{"compound": "Ba2CoSi2O7", "space_group": "C2/c", "method": "r2SCAN+U", "net magnetic moment μ [μB per atom]": 0.00}